[Boltzmann equation in r2SCAN] Cr2 O9 Sc4 [P-3c1, No. 165], temperature: 300 (remark: without scattering by spins): average lattice thermal conductivity at 300 K (r2SCAN) = 13.67 W/mK, lowest directional κL at 300 K (r2SCAN, phonon BTE) = 13.49 W/mK, r2SCAN Boltzmann-transport lattice thermal conductivity anisotropy (highest/lowest direction) at 300 K = 1.04
[Boltzmann equation in r2SCAN] Cr2 Ga4 O9 [P-3c1, No. 165], temperature: 300 (remark: without scattering by spins): average lattice thermal conductivity at 300 K (r2SCAN) = 13.5 W/mK, lowest directional κL at 300 K (r2SCAN, phonon BTE) = 13.12 W/mK, r2SCAN Boltzmann-transport lattice thermal conductivity anisotropy (highest/lowest direction) at 300 K = 1.09